Calculated properties

Calculations on the tetragonal ZrWTe8(110) surface [P422, No. 89] (18.3-Å-thick slab) with DFT-PBEsol yield an average distance from each atom to its closest neighbor of 2.812 angstrom, an extent of the slab's atomic coordinates along the surface normal of 17.77 angstrom and a minimum interatomic distance of 2.723 angstrom.